Calculated properties

Sc9Al3N2 in P-3m1
functional: HSE06
remark: doubtful: it includes the strain energy of another functional's geometry
E_form: -0.90 eV/atom

Ir4BSi in C2/m
functional: r2SCAN
E_form: -0.25 eV/atom

Ac₂SiBr₂ in P3̄m1
functional: rev-vdW-DF2
E_form: -1.54 eV/atom

Ag₃Ba₂SrAsSb₂ in Amm2
functional: SCAN
remark: doubtful: it includes the strain energy of another functional's geometry
E_form: -0.73 eV/atom

Zr2Se3Te in P-6m2
functional: HSE06+D3(BJ)
remark: doubtful: it includes the strain energy of another functional's geometry
E_form: -1.25 eV/atom

C₄H₇BrINO₂ in Cc
functional: r2SCAN
E_form: -0.40 eV/atom

ordered Zr₀.₅Ti₀.₅Hf₂TaGe₂ in Pmm2
functional: r2SCAN
E_form: -0.38 eV/atom

Li₇Nb₁₂O₂₄ in P1̄
functional: PBEsol
E_form: -2.49 eV/atom